r2SCAN predicts that the (101) surface of Hf4MoGe3 (space group I4/mcm) has a vacuum work function of 3.80 eV.

r2SCAN predicts that Sc4Os2N (space group Fd-3m) has a density ρ of 8.43 g cm⁻³, a cohesive energy of 6.00 eV atom⁻¹ and a Fermi-level density of states of 0.534 per eV per atom.